Simulation summary

TaN in P-62m, I migration by the interstitial mechanism, at rest I takes a site of N and pushes that atom out, at the highest saddle for diffusion along [001], I next to 6 Ta and 8 N, host Ta displaced off the lattice sites
functional: r²SCAN
remark: rough, from a coarse k-mesh
relaxation volume: 27.9 Å3

alpha-alumina in R-3c, N on the O site next to Si on the Al site, most stable configuration of each charge state
functional: r²SCAN
remark: not checked against measurements
relaxation volume in charge state 0: -0.8 Å3
strain derivative of the formation energy in charge state 0 under tensile biaxial strain in the (001) plane: 19 meV/%
strain sensitivity of the defect formation energy under [100] uniaxial tensile stress, signed minimum over orientations (q = 0): -2 meV/%
strain sensitivity of the defect formation energy under [100] uniaxial tensile stress, signed maximum over orientations (q = 0): 19 meV/%

GaAs (gallium arsenide), Si on the Ga site next to a Ga monovacancy, most stable configuration of each charge state
functional: DD-r2SCAN
remark: the spin is unsure
relaxation volume in charge state 0: -15.4 Å3
lower bound over defect orientations of the formation energy change per unit tensile biaxial strain in the (001) plane, defect charge 0: 48 meV/%
maximum dE_f/dε over defect orientations for biaxial tensile strain in the (001) plane, charge state 0: 100 meV/%
strain sensitivity of the defect formation energy under [110] uniaxial tensile stress, signed minimum over orientations (q = 0): -8 meV/%
strain sensitivity of the defect formation energy under [110] uniaxial tensile stress, signed maximum over orientations (q = 0): 60 meV/%

GaN (gallium nitride), Nb on the Ga site, most stable configuration of each charge state
functional: HSEsol
remark: not checked against measurements
ΔV_rel (q = +2, EF = EV): 6.3 Å3
ΔV_rel (q = +2, EF = EC): 18.0 Å3
linear strain dependence of the formation energy under in-plane biaxial tension on (001), defect charge +2, Fermi level pinned at the valence band edge: -216 meV/%
strain coefficient of the formation energy for uniaxial stress along [100], tension positive, charge state q = +2, EF = VBM: -72 meV/%

zinc-blende InP in F-43m, P on In's site next to P on In's site, in its lowest form at each charge
functional: DD-r2SCAN
ΔV_rel (q = +2, EF = EV): -27.0 Å3
ΔV_rel (q = +2, EF = EC): 1.1 Å3
min. slope of formation energy vs. (001) biaxial tensile strain across orientational variants of the defect, q = +2, EF = VBM: -10 meV/%
(dE_f/dε_∥)_max over orientations, (001) biaxial strain, tension positive, q = +2, EF = E_VBM: 169 meV/%
strain sensitivity of the defect formation energy under [110] uniaxial tensile stress, signed minimum over orientations (q = +2, Fermi level at VBM): -104 meV/%
maximum strain derivative of the defect formation energy over orientations, uniaxial tension along [110], charge state +2, Fermi level at the VBM: 103 meV/%

rutile germanium dioxide in P42/mnm, Al on the Ge site next to Al on the Ge site, most stable configuration of each charge state
functional: r²SCAN
remark: the pair may not be bound; not checked against measurements
ΔV_rel (q = -2, EF = EV): 0.5 Å3
ΔV_rel (q = -2, EF = EC): -16.0 Å3
linear strain dependence of the formation energy under in-plane biaxial tension on (001), defect charge -2, Fermi level pinned at the valence band edge: -26 meV/%
strain coefficient of the formation energy for uniaxial stress along [100], tension positive, charge state q = -2, EF = VBM: -7 meV/%

monoclinic hafnium oxide in P21/c, S on the O site next to F at an interstitial site, most stable configuration of each charge state
functional: r²SCAN
remark: not checked against measurements
ΔV_rel (q = -1, EF = EV): 9.3 Å3
ΔV_rel (q = -1, EF = EC): 8.4 Å3
linear strain dependence of the formation energy under in-plane biaxial tension on (001), defect charge -1, Fermi level pinned at the valence band edge: -222 meV/%
strain coefficient of the formation energy for uniaxial stress along [100], tension positive, charge state q = -1, EF = VBM: -58 meV/%

quartz (silica) in P3221, Ge on the Si site next to S on the O site, most stable configuration of each charge state
functional: DD-r2SCAN
remark: not checked against measurements
ΔV_rel (q = +1, EF = EV): 15.0 Å3
ΔV_rel (q = +1, EF = EC): 35.6 Å3

Ta (tantalum) in P42/mnm, one boron atom captured by a single vacancy, most stable of the nonequivalent Ta vacancy sites, B neighboring 10 Ta
functional: r²SCAN
remark: rough, from a coarse k-mesh
relaxation volume: -11.4 Å3

SiC (silicon carbide) in P63mc, C in an interstitial site at the Si core of the sessile vacancy-type Frank partial, 4H polytype, b = 1/4[0001], line direction ⟨11-20⟩, fault plane (0001), lowest-energy core found, one defect every 12.3 Å along the line
functional: r²SCAN
relaxation volume in the bulk, charge state 0: 13.3 Å3

rhombohedral perovskite lanthanum aluminate, Ti on the Al site, most stable configuration of each charge state
functional: HSE06
remark: rough, as the host's stress is far from linear; not checked against measurements
ΔV_rel (q = +1, EF = EV): 5.4 Å3
ΔV_rel (q = +1, EF = EC): 3.9 Å3
linear strain dependence of the formation energy under in-plane biaxial tension on (001), defect charge +1, Fermi level pinned at the valence band edge: -111 meV/%
strain coefficient of the formation energy for uniaxial stress along [100], tension positive, charge state q = +1, EF = VBM: -24 meV/%

A-lanthanum oxide, F on the O site next to Zr on the La site, most stable configuration of each charge state
functional: r²SCAN
remark: not checked against measurements
relaxation volume in charge state 0: -1.5 Å3
strain derivative of the formation energy in charge state 0 under tensile biaxial strain in the (001) plane: -23 meV/%
strain sensitivity of the defect formation energy under [100] uniaxial tensile stress, signed minimum over orientations (q = 0): -51 meV/%
strain sensitivity of the defect formation energy under [100] uniaxial tensile stress, signed maximum over orientations (q = 0): 29 meV/%

diamond cubic Si in Fd-3m, Sn on Si's site next to Te on Si's site, in its lowest form at each charge
functional: DD-r2SCAN
ΔV_rel (q = +2, EF = EV): 24.9 Å3
ΔV_rel (q = +2, EF = EC): 19.4 Å3
linear strain dependence of the formation energy under in-plane biaxial tension on (001), defect charge +2, Fermi level pinned at the valence band edge: -194 meV/%
strain sensitivity of the defect formation energy under [110] uniaxial tensile stress, signed minimum over orientations (q = +2, Fermi level at VBM): -96 meV/%
maximum strain derivative of the defect formation energy over orientations, uniaxial tension along [110], charge state +2, Fermi level at the VBM: -86 meV/%

CuAu-I ordered InGaAs2, Te on the As site next to an In monovacancy, alloy with ordered site occupancies, energetically preferred defect structure taken separately for each charge
functional: DD-r2SCAN
remark: the spin is unsure; not checked against measurements
relaxation volume in charge state 0: -11.3 Å3
strain derivative of the formation energy in charge state 0 under tensile biaxial strain in the (001) plane: 125 meV/%
min ∂E_form/∂ε for uniaxial stress along tetragonal [100], tension positive, minimum taken over orientations, charge state q = 0: 53 meV/%
maximum strain derivative of the defect formation energy over orientations, uniaxial tension along [100] of the tetragonal cell, charge state 0: 70 meV/%

cubic BAs in F-43m, Ge on B's site next to a vacancy of B, in the lowest form on its migration path
functional: HSE06
remark: not checked against measurements
ΔV_rel (q = -2, EF = EV): 13.4 Å3
ΔV_rel (q = -2, EF = EC): 15.5 Å3

BN (boron nitride) in F-43m, Be on the B site next to C on the B site, most stable configuration of each charge state
functional: DD-r2SCAN
remark: not checked against measurements
relaxation volume in charge state 0: 1.0 Å3
lower bound over defect orientations of the formation energy change per unit tensile biaxial strain in the (001) plane, defect charge 0: -54 meV/%
maximum dE_f/dε over defect orientations for biaxial tensile strain in the (001) plane, charge state 0: -35 meV/%
strain sensitivity of the defect formation energy under [110] uniaxial tensile stress, signed minimum over orientations (q = 0): -32 meV/%
strain sensitivity of the defect formation energy under [110] uniaxial tensile stress, signed maximum over orientations (q = 0): -17 meV/%

AlAs (aluminum arsenide), Fe on the Al site, most stable configuration of each charge state
functional: HSE06
remark: not checked against measurements
ΔV_rel (q = -1, EF = EV): 2.4 Å3
ΔV_rel (q = -1, EF = EC): 5.9 Å3
linear strain dependence of the formation energy under in-plane biaxial tension on (001), defect charge -1, Fermi level pinned at the valence band edge: -12 meV/%
strain coefficient of the formation energy for uniaxial stress along [110], tension positive, charge state q = -1, EF = VBM: -6 meV/%

AlN (aluminum nitride), B on the Al site next to Hf on the Al site, most stable configuration of each charge state
functional: DD-r2SCAN
remark: the spin is unsure; not checked against measurements
ΔV_rel (q = -1, EF = EV): 5.7 Å3
ΔV_rel (q = -1, EF = EC): -1.4 Å3
linear strain dependence of the formation energy under in-plane biaxial tension on (001), defect charge -1, Fermi level pinned at the valence band edge: -286 meV/%
strain sensitivity of the defect formation energy under [100] uniaxial tensile stress, signed minimum over orientations (q = -1, Fermi level at VBM): -150 meV/%
maximum strain derivative of the defect formation energy over orientations, uniaxial tension along [100], charge state -1, Fermi level at the VBM: -40 meV/%

Pt2Si (diplatinum silicide) in I4/mmm, N at an interstitial site next to a Si monovacancy, in a hole beside the vacant site
functional: r²SCAN
relaxation volume in a 216-site supercell: 3.0 Å3
distance from the point-defect atom to the closest silicon atom: 1.71 Å
N defect to vacant-site-center distance: 2.43 Å
QTAIM charge of the N defect atom: -1.33 e

Ge (germanium), substitutional Ga impurity next to F at an interstitial site, most stable configuration of each charge state
functional: HSE06
relaxation volume in charge state 0: 17.7 Å3
lower bound over defect orientations of the formation energy change per unit tensile biaxial strain in the (001) plane, defect charge 0: -105 meV/%
maximum dE_f/dε over defect orientations for biaxial tensile strain in the (001) plane, charge state 0: -103 meV/%
strain sensitivity of the defect formation energy under [110] uniaxial tensile stress, signed minimum over orientations (q = 0): -84 meV/%
strain sensitivity of the defect formation energy under [110] uniaxial tensile stress, signed maximum over orientations (q = 0): -19 meV/%

IrO2 (iridium oxide) in P42/mnm, S at an interstitial site, minimum-energy S_O kick-out configuration, S adjacent to 1 O, O host atoms displaced from lattice sites
functional: r²SCAN
remark: rough, from a coarse k-mesh
relaxation volume: 12.0 Å3

bixbyite yttrium oxide, Ge on the Y site next to H at an interstitial site, most stable configuration of each charge state
functional: r²SCAN
remark: not checked against measurements
relaxation volume in charge state 0: 7.0 Å3
lower bound over defect orientations of the formation energy change per unit tensile biaxial strain in the (001) plane, defect charge 0: -92 meV/%
maximum dE_f/dε over defect orientations for biaxial tensile strain in the (001) plane, charge state 0: -16 meV/%
strain sensitivity of the defect formation energy under [110] uniaxial tensile stress, signed minimum over orientations (q = 0): -41 meV/%
strain sensitivity of the defect formation energy under [110] uniaxial tensile stress, signed maximum over orientations (q = 0): 9 meV/%

ZnTe in F-43m, Co on Zn's site, in its lowest form at each charge
functional: r²SCAN
remark: not checked against measurements
relaxation volume in charge state 0: -3.8 Å3
strain derivative of the formation energy in charge state 0 under tensile biaxial strain in the (001) plane: 11 meV/%
strain derivative of the defect formation energy under uniaxial tension along [110], charge state 0: 5 meV/%

ZnSe (zinc selenide), selenium divacancy, most stable configuration of each charge state
functional: r²SCAN
remark: not checked against measurements
ΔV_rel (q = +2, EF = EV): 6.5 Å3
ΔV_rel (q = +2, EF = EC): 27.5 Å3
min. slope of formation energy vs. (001) biaxial tensile strain across orientational variants of the defect, q = +2, EF = VBM: -65 meV/%
(dE_f/dε_∥)_max over orientations, (001) biaxial strain, tension positive, q = +2, EF = E_VBM: 19 meV/%
strain sensitivity of the defect formation energy under [110] uniaxial tensile stress, signed minimum over orientations (q = +2, Fermi level at VBM): -34 meV/%
maximum strain derivative of the defect formation energy over orientations, uniaxial tension along [110], charge state +2, Fermi level at the VBM: 46 meV/%

ZnO (zinc oxide), Sn on the Zn site next to a Zn monovacancy, most stable configuration of each charge state
functional: HSE06
remark: energies and stresses disagree on it; not checked against measurements
relaxation volume in charge state 0: 7.8 Å3

Cu2O (cuprous oxide) in Pn-3m, S at an interstitial site, in the energetically most favorable arrangement on its migration route
functional: PBEsol
remark: a rival form or path lies close; depends on the cell's size; not checked against measurements
relaxation volume in charge state 0: 17.3 Å3

wurtzite BeO in P63mc, interstitial In, in the lowest form on its migration path
functional: HSE06
remark: a rival form or path lies close; not checked against measurements
ΔV_rel (q = +1, EF = EV): 26.3 Å3
ΔV_rel (q = +1, EF = EC): 34.3 Å3

HfZrO4 in Pc, N on O's site next to Y on Hf's site, an ordered alloy, in its lowest form at each charge
functional: DD-r2SCAN
remark: not checked against measurements
ΔV_rel (q = +2, EF = EV): 11.7 Å3
ΔV_rel (q = +2, EF = EC): 16.0 Å3
linear strain dependence of the formation energy under in-plane biaxial tension on (001), defect charge +2, Fermi level pinned at the valence band edge: -264 meV/%
strain coefficient of the formation energy for uniaxial stress along [100], tension positive, charge state q = +2, EF = VBM: -56 meV/%

GaP (gallium phosphide), Mg on the Ga site next to N on the P site, most stable configuration of each charge state
functional: DD-r2SCAN
remark: not checked against measurements
ΔV_rel (q = -1, EF = EV): -15.9 Å3
ΔV_rel (q = -1, EF = EC): -13.0 Å3
linear strain dependence of the formation energy under in-plane biaxial tension on (001), defect charge -1, Fermi level pinned at the valence band edge: 103 meV/%
strain sensitivity of the defect formation energy under [110] uniaxial tensile stress, signed minimum over orientations (q = -1, Fermi level at VBM): 41 meV/%
maximum strain derivative of the defect formation energy over orientations, uniaxial tension along [110], charge state -1, Fermi level at the VBM: 60 meV/%

rutile SnO2 in P42/mnm, N on O's site next to Zn on Sn's site, in its lowest form at each charge
functional: r²SCAN
remark: not checked against measurements
relaxation volume in charge state 0: 2.9 Å3

Ti5Si3 (pentatitanium trisilicide) in P63/mcm, C bound to the Si vacancy, C at a site neighboring 6 Ti
functional: r²SCAN
remark: rough, from a coarse k-mesh
relaxation volume: -4.2 Å3

monoclinic zirconia in P21/c, Ga on the Zr site next to La on the Zr site, most stable configuration of each charge state
functional: DD-r2SCAN
remark: not checked against measurements
ΔV_rel (q = -2, EF = EV): 13.1 Å3
ΔV_rel (q = -2, EF = EC): 12.5 Å3
linear strain dependence of the formation energy under in-plane biaxial tension on (001), defect charge -2, Fermi level pinned at the valence band edge: -159 meV/%
strain coefficient of the formation energy for uniaxial stress along [100], tension positive, charge state q = -2, EF = VBM: -150 meV/%